Calculated properties

| Compound | Space group | Case | Functional | Remark | Result |
|---|---|---|---|---|---|
| gaseous TiCl2(OtBu) | - | name: (tert-butoxo)dichlorotitanium | G0W0@ωB97X-D3(BJ)//ωB97X-D3(BJ) | not checked against measurements | vertical ionization energy from occupied level 19 (counted from the HOMO, degenerate levels as one) 25.3 eV; vertical ionization energy from occupied level 20 (counted from the HOMO, degenerate levels as one) 30.8 eV |
| amorphous hydrogenated silicon carbonitride (a-SiCN:H) containing 21 at.% hydrogen (Si46N32C26H28 model) | - | reaction Si-N + H2 → Si-H + H-N of one molecule with one Si-N bond, for a single 1.94 Å bond selected for its low transition-state energy, attacked Si coordinated by 2 N and 2 C, leaving N by 3 Si at 103° and 144° to that bond | transition-state theory on r2SCAN+rVV10 | not checked against measurements; the glass is a bond-switching model; this glass's gap and easiest reactions may be those of defects; may be several orders of magnitude too high; no tunnelling or back reaction | log10 of the rate constant in s⁻¹ from the pre-reaction complex at 25 °C -1.1; log10 of the reaction rate per bond in s⁻¹ at 25 °C, in equilibrium with the gas at 1 bar -14.5 |
| H loss from cyclo[CCH2CH2CHCCHCH2CH]* to the surface, giving cyclo[CCHCH2CHCCHCH2CH]* + H*, on Pt(111) | - | - | rev-vdW-DF2 | this method missed its lab check | reaction barrier measured from the adsorbed reactant 0.78 eV |
| rutile TiO2 | P42/mnm | aluminum-on-titanium substitution, total spin moment of 2 μB in the +1 charge state and 1 μB in the 0 charge state | DFT-HSE06 | depends on the cell's size; from an extrapolated curve; such values missed their lab check | Franck–Condon relaxation energy in charge state +1 after a vertical transition from charge state 0 1.20 eV; Huang-Rhys parameter for charge state +1, from the relaxed geometry of charge state 0 42 |
| ligand substitution reaction [Ir(H2O)6]³⁺ + C3H4N2 → [Ir(C3H4N2)(H2O)5]³⁺ + H2O in water | - | ligand, in any protonation state: pyrazole | r2SCAN-D4/SMD//B3LYP-D4 with no outer waters | the same calculation in ωB97M-V/SMD missed its lab check; the method's mean absolute error on like measurements is 10.1 log units | base-10 logarithm of the binding constant K at 25 °C 12.8 |
| zinc-blende InP | F-43m | Mo on In's site, net spin 2 μB at charge +1 and 1 μB at charge 0 | HISS | this method missed its lab check | charge-state transition level (+/0) referenced to the VBM 1.19 eV; charge-state transition level (+/0) under the CBM 0.54 eV |
| gas-phase formation of WO(CH3S)Cl3 and HCl from WOCl4 and CH3SH by protonolysis | - | - | ωB97X-D3(BJ) | - | r_W–S (new bond in product 1) 2.30 Å; BO_Mayer(W–S) of the new bond in product 1 1.34; q_W (Hirshfeld, product 1) 0.63 e; H-Cl bond length in the second product (bond formed by the reaction) 1.28 Å; second-product Mayer bond order for the newly created H–Cl bond 0.99 |
| atomic nitrogen bound to Mo(110) in the presence of 2.3 preadsorbed acac ligands per nm² | - | 1.75 nm² cell, acac: acetylacetonate | optB88-vdW//rev-vdW-DF2 | the same calculation in rev-vdW-DF2 missed its lab check on clean surfaces; the layer has a lower arrangement that the search missed | formation energy (reference species: NH3(g), H2(g)) -0.92 eV |
| CoCl2* dissociation into CoCl* and Cl* on Si-terminated CoSi2(111) with 10.8 preadsorbed H atoms per nm² | - | cell cross-section 1.12 nm^2 | RPBE//rev-vdW-DF2 | - | reaction barrier measured from the adsorbed reactant 1.12 eV; activation barrier for the back reaction starting from separately adsorbed products 1.59 eV; apparent activation energy relative to the gas-phase reactant -1.12 eV; TS energy shift, covered minus clean surface, gas-referenced 0.94 eV |
| amorphous In-Ga oxide (In:Ga = 1:5) | - | O atom (bonded to 1 In and 2 Ga at 1.83 to 2.18 Å), defect-free, quenched sample 3 | DFT-r2SCAN | such values missed their lab check; a learned potential made the glass | ¹⁷O quadrupole coupling C_Q (eQV_zz/h) 5.93 MHz; EFG tensor asymmetry 0.58 |
| B1 MgO | - | cobalt-on-magnesium substitution, net spin moment: 0 μB for charge +1, 1 μB for charge 0, metastable defect configuration for charge 0 | HISS | the spin is unsure; a lower electronic state was found; a real capture probably passes through an excited state; such barriers missed their lab check, and real ones can be far lower | activation barrier for capture of an electron at charge +1, Marcus model 1.60 eV; classical hole-capture energy barrier from the crossing of the configuration-coordinate curves, initial charge 0 0.21 eV; Marcus hole-capture barrier, q = 0 0.14 eV |
| the reaction Rh(CO)2* → Rh(CO)* + CO* on Al/Rh-terminated RhAl(110) precovered with 11.9 Al per nm² | - | 1.01 nm² cell | harmonic transition-state theory on rev-vdW-DF2 | this method missed its lab check on clean surfaces' barriers; the barrier may be too high, as the path starts above the reactants' lowest state | log10(kf/s⁻¹) at 200 °C 6.3; log10(kf/s⁻¹) at 300 °C 7.3; log10(kf/s⁻¹) at 400 °C 8.1 |
| Hf(N(CH3)2)4(g) + N2H4(g) → Hf(N(CH3)2)3(NH2NH)(g) + HN(CH3)2(g) | - | - | ωB97X-D3(BJ) | - | internuclear separation of the reacting Hf–N bond in the first reactant 2.05 Å; MBO of the reacting Hf–N bond in reactant 1 1.04; Hf Hirshfeld charge (first reactant) 0.70 e; reacting H-N bond distance in reactant 2 1.02 Å; Mayer bond index for the H-N bond that reacts in the second reactant 0.99 |
| Pt(CH2CHCH2)2 on Si-terminated PtSi(011) (cell axes b < a < c) pre-covered with 15.8 Si/nm² | - | cell cross-section 1.58 nm^2 | r2SCAN+rVV10//rev-vdW-DF2 | the same calculation in rev-vdW-DF2 missed its lab check on clean surfaces; the surface itself rearranges; the search may have missed a lower arrangement of the layer | chemisorption or physisorption energy (negative if bound) -3.28 eV |
| Ni | Fm-3m | open ledge with line direction [11-2] on the (111)-oriented surface, vicinal model: unreconstructed (132), single-height steps, terrace width = 4.9 Å | DFT-PBEsol | such dipoles came out smaller than the few measured ones | step dipole per period along the edge (positive values lower the work function) 0.295 D |
| amorphous form of HfOF2 | - | ligand transfer F* + HCl → Cl* + HF, which hands Cl to a top Hf atom (originally bonded to 6 F), 1.39 nm^2 surface supercell | transition-state theory on r2SCAN+rVV10 | this method missed its lab check on barriers; one site of one small amorphous model; the barrier may be largely the molecule's release from another site; the products lie above the transition state | log10 of the pseudo-first-order rate constant in s⁻¹ per free site, from the gas at 1 Torr and 150 °C 1.6; log10 of the pseudo-first-order rate constant in s⁻¹ per free site, from the gas at 1 Torr and 250 °C 1.7; log10 of the pseudo-first-order rate constant in s⁻¹ per free site, from the gas at 1 Torr and 350 °C 1.9; log10 k (k in s⁻¹) at 150 °C, starting from the adsorbed state 5.5; log10 k (k in s⁻¹) at 250 °C, starting from the adsorbed state 6.8; log10 k (k in s⁻¹) at 350 °C, starting from the adsorbed state 7.8 |